First-principles data

Calculations on Ge5SSe2Te2 in No. 1 with PBEsol yield a relative energy vs. the Cm ordering with 0% heteroatomic pairs of -0.003 meV/atom.